Simulation summary

Calculations on Ca on Hf's site next to N on O's site in monoclinic HfO2 (P21/c) (charge +1, spin 1, on the O site with 3 Hf at a mean 2.08 Å, about C1 symmetry, nucleus: Hf with 7 O at 2.06 to 2.30 Å and 1 N at 2.93 Å, 2.93 Å from the atom with the most spin) with DD-PBE0 on HSE06 geometries yield a Voronoi spin population of the atom of 0.006 electrons.
Calculations on a Re substitutional on Al (Re$_{Al}$) in α-alumina (R$\bar{3}$c) (charge +2, spin 1, about C1 symmetry, nucleus: O with 3 Al at 1.91 to 2.10 Å and 1 Re at 1.99 Å, 1.99 Å from the atom with the most spin) with DFT-HSE06 yield a ¹⁷O A-tensor eigenvalue of smallest magnitude of 1.47 MHz, an intermediate-magnitude principal value of the ¹⁷O hyperfine tensor of 2.23 MHz, a largest-magnitude principal value of the ¹⁷O hyperfine tensor of -9.23 MHz and an A$_{iso}$^core(¹⁷O) of 2.06 MHz.
Calculations on a C atom (bonded to 3 H and N; one of 6 alike) of intact adsorbed HfCp(NMe2)3 on hydroxylated m-ZrO$_{2}$($\bar{1}$11) at a bridging OH coverage of 4.5 nm⁻² (adsorbed at an areal density of 0.75/nm²) with r2SCAN ΔSCF on r2SCAN+rVV10 geometries (remark: not checked against measurements; partly dissociated, with a bond stretched by over 18%; at best metastable, as a reacted form is lower; a bond of the surface opens) yield a ΔBE(C 1s) vs. C bonded to 3 H and 1 N in HfCp(NMe2)3(g) of -1.12 eV, an initial-state contribution to ΔE$_{B}$(C 1s), referenced to the C site with one N and 3 H neighbors in Hf(C5H5)(NMe2)3(g) of 0.13 eV and a final-state contribution to the C 1s core-level shift relative to C bonded to 3 H and N in gas-phase HfCp(NMe2)3 of -1.25 eV.
Calculations on the reaction HCl(g) → Cl(surface) + 1/2 H2(g) on Cl adsorbed on clean Si(111)-2×2 (adatom and rest-atom structure), 15.6 atoms/nm² (cell area 1.53 nm²) with r2SCAN+rVV10 (remark: this method missed its lab check on metals; a rebuilt layer, which a real surface needn't reach) yield an average ΔE of reaction over the coverage range from zero to the present coverage of -1.09 eV.
With DFT-r2SCAN, we obtain for an O atom (bonded to 2 In and 2 Zn; 3.27 Å from the defect) at an O vacancy holding one H (charge +1; as H on metal; the missing O was bonded to 1 In and 2 Zn; nearest metals Zn at 1.7 Å, Zn at 1.9 Å, In at 2.2 Å, Zn at 3.3 Å and Zn at 3.5 Å) in a-In-Zn-O (cation ratio In:Zn = 1:1) (remark: such values missed their lab check; a learned potential made the glass) an oxygen-17 quadrupolar coupling C_Q of -1.68 MHz and an asymmetry η$_{Q}$ of the quadrupole coupling tensor of 0.82.
Calculations on the aqueous conversion of [Ni(C3H4N2)3(H2O)3]²⁺ (octahedral, triplet, ligand bound by 3 ring N, protonated at ring N ×3) to [Ni(C3H4N2)3(H2O)]²⁺ (square planar, singlet, ligand bound by 3 ring N, protonated at ring N ×3) (balanced by liquid water; ligand, in any protonation state: imidazole) with ωB97M-V/SMD//B3LYP-D4 with no outer waters (remark: not checked against measurements) yield a standard Gibbs free energy change at 25 °C of 73.0 kJ/mol.
Calculations on an O atom (bonded to 3 Ga; 3.56 Å from the defect) at an O vacancy (charge 0; the missing O was bonded to 3 Ga; nearest metals Ga at 1.5 Å, Ga at 1.6 Å, Ga at 2.1 Å, Ga at 3.6 Å and Ga at 3.7 Å) in a-Ga-Zn-O (cation ratio Ga:Zn = 5:1) with DFT-r2SCAN (remark: not checked against measurements; a learned potential made the glass; with the core hole its sign may differ) yield an O 1s binding energy shift without final-state effects, relative to the O average in the defect-free film of -0.40 eV and an initial-state O 1s core-level shift (CLS) from the same atom's binding energy in the pristine structure of -0.20 eV.
With DFT-r2SCAN, we obtain for Mn diffusion along the (11-21)[1-100] symmetric tilt grain boundary in hcp Ru (remark: this method missed its lab check) an excess energy of Mn on a substitutional site over the most favorable Mn configuration there of 0.00 eV and an energy of the Mn_Ru–V_Ru pair relative to the most stable Mn state there of 1.81 eV.
Calculations on Mg on Mo's site in MoSi2 (I4/mmm) with RPBE on r2SCAN geometries (remark: not checked against measurements; may not be converged with the cell's size) yield a dissolution energy of Mg with elemental bulk Mg and Mo as reference states of 3.28 eV.
Calculations on an O atom (bonded to 3 In; 3.12 Å from the defect) at an O vacancy (charge +2; the missing O was bonded to 2 In and 1 Ga; nearest metals Ga at 2.6 Å, In at 2.6 Å, In at 2.8 Å, In at 3.2 Å and In at 3.4 Å) in amorphous In-Ga oxide (In:Ga = 2:1) with DFT-r2SCAN (remark: not checked against measurements; a learned potential made the glass; includes a lasting rearrangement of the glass; without the cell's charged background, about 0.2 eV higher per unit of positive charge; with the core hole its sign may differ) yield an O 1s binding energy shift without final-state effects, relative to the O average in the defect-free film of -0.01 eV and an initial-state O 1s core-level shift (CLS) from the same atom's binding energy in the pristine structure of 0.29 eV.
Calculations on the reaction Ta(NH3)Cp(CO)4* → Ta(NH3)Cp(CO)3* + CO* on N-terminated ε-TaN(10-11) with optB88-vdW//rev-vdW-DF2 (remark: the same calculation in rev-vdW-DF2 missed its lab check) yield an energy barrier for the surface reaction from the adsorbed initial state of 0.14 eV.
With HSE06 on r2SCAN+rVV10 geometries, we obtain for La-substituted Pbca HfO$_{2}$ (antipolar orthorhombic), La/(all cations) = 6.25%, compensating O vacancy site fraction = 1.56% (on a (001) polar-phase template at +3% epitaxial strain, in its own energetically favored orientation, one Hf$_{30}$La$_{2}$O$_{63}$ quasirandom configuration) (remark: not checked against measurements) a highest occupied level relative to that of the polar Pca2_1 film, aligned at the anions of 0.06 eV and a conduction band edge relative to that of the polar Pca21 film, with levels aligned at the anions of 0.70 eV.